Calculated properties

baddeleyite-type HfO$_{2}$, La–F complex (LaHf–FO), charge 0, on the O site with 3 Hf at 2.04 to 2.14 Å, atom: F with 2 Hf at 2.17 Å, 1 La at 2.46 Å and 6 O at 2.62 to 2.75 Å, part of the defect
functional: r2SCAN
ground-state Bader charge of F: -0.79 e

tetragonal CNTi$_{2}$ (space group I4$_{1}$/amd), F interstitial (F$_\text{i}$), most stable site, F takes a site of N and pushes that atom out, F next to 6 Ti and 2 C and 1 N, one N atom moved from its own site to a site of C, host C displaced off the lattice sites
functional: r2SCAN
net Bader charge of fluorine: -0.86 e
F Bader volume: 9.5 Å³